C2H6O6 (space group P2_1/c, monoclinic) was studied in LDA, where its electron effective mass equals 3.69 electron masses.
CsAlS2 (space group C2/c) was studied in SCAN, where its electron effective mass equals 0.33 electron masses.
HfSeBr2 (space group R3m, rhombohedral) was studied in LDA (remark: doubtful: it relaxed to a cell whose proportions differ from the given one's by over 8%), where its electron effective mass equals 1.39 electron masses.
Hf2Sn3S6Se4 (space group P3m1) was studied in HSE06+D3, where its electron effective mass equals 0.52 electron masses.